rhenium adatom on tungsten (211) / r²SCAN+rVV10 (remark: this method missed its lab check on barriers; the program warned about an electronic state; the slab's magnetism may be an artefact) / hopping diffusion barrier in the easiest direction 0.951 eV
a single Ni adatom on Cu(111) / r²SCAN+rVV10 (remark: this method missed its lab check on barriers) / hopping diffusion barrier in the easiest direction 0.054 eV